- vacancy on a Si site near the interface of pseudomorphic Si on Si0.75Ge0.25(001), 7.6 Å into the Si0.75Ge0.25 from interface 1, at a site bonded to 1 Ge + 3 Si, Fermi level at the VBM of Si0.75Ge0.25, against Si: DFT-HSE06 (remark: one site in one model; not checked against measurements) formation energy (charge +2) 4.06 eV, formation energy (charge +1) 3.94 eV, formation energy (charge -1) 4.52 eV, formation energy (charge -2) 5.32 eV
- interstitial H near the Si2N2O/Si(001) interface, 0.8 Å into the amorphous Si2N2O from interface 1, bonded to 1 Si at charge +1, bonded to 1 Si at charge -1, Fermi level at the VBM of Si, against H2 molecules: DFT-r2SCAN (remark: one site in one model; includes a wider rearrangement of the stack; not checked against measurements) formation energy (charge +1) -0.12 eV, formation energy (charge 0) 0.28 eV
- TaI adsorbed on the Al-terminated Al3Ta(110) surface pre-covered by 9.3 C nm⁻², 1.4 nm² cell: r2SCAN+rVV10//rev-vdW-DF2 (remark: the same calculation in rev-vdW-DF2 missed its lab check on clean surfaces; the surface itself rearranges; the layer rearranges into a lower form than its reference; the layer has a lower arrangement that the search missed; the search may have missed a lower arrangement of the layer; may include a further rebuilding of the surface) formation energy (against Ta(s), HI(g) and H2(g)) -2.41 eV, change in adsorption energy from the clean surface (positive if weaker) -2.21 eV
- nitrogen substituting for oxygen near the interface of amorphous SiO2 on amorphous InGaZnO4, 2.5 Å into the amorphous InGaZnO4 from interface 1, at a site bonded to 1 Ga + 1 In + 1 Zn, Fermi level at the VBM of amorphous InGaZnO4, against N2 molecules and O2 molecules: DFT-r2SCAN (remark: one site in one model; a nearby site is lower; a lower state of another sort isn't counted; includes a wider rearrangement of the stack; not converged with the cell's size; an unsure charge correction; not checked against measurements) formation energy (charge +4) 1.49 eV